RPBE//rev-vdW-DF2 predicts that conversion of the ring substituent C(C)(CH3) to C(C)(CH2) in adsorbed cyclo[C(C(C)(CH3))CCHC(CH3)(O)CHCH], with release of H* onto Ru(10-11) has a transition-state energy relative to the adsorbed reactant of 0.82 eV.
DD-r2SCAN predicts that Os on Zr's site in monoclinic ZrO2 (P21/c) (net spin 3 μB at charge +1 and 2 μB at charge 0) (remark: such values missed their lab check) has a free-to-bound emission linewidth at 0 K (electron capture in charge state +1) of 0.54 eV.
ωB97M-V//r2SCAN+rVV10 predicts that H2O adsorbed on the bare a-HfO2 surface (a = amorphous) (molecular adsorbate, areal density 0.84 nm⁻²) (remark: not checked against measurements; one small patch, and a learned potential made the glass; at best metastable, as a reacted form is lower in r2SCAN+rVV10) has an adsorption energy, negative when adsorption is favourable of -1.73 eV.
CCSD(T)//ωB97X-D3(BJ) predicts that the removal of one chlorine atom from an isolated CCl3Br molecule to leave CCl2Br (remark: not checked against measurements) has a BDE at 0 K of 2.90 eV.